Calculated properties

With DFT (PBEsol), we obtain for the band of the scissor of BH2 bonded to two Ge (one mode per cell) at the reacting site after the step BH3(g) + H* → BH2* + H2(g) (at a surface Ge atom next to Ge) on H-capped (001) face of silicon with 2×1 periodicity (in-plane cell area of 2.4 nm²) (remark: not checked against measurements; the product may have lower forms) an out-of-plane IR intensity per cell of 6.9 km/mol.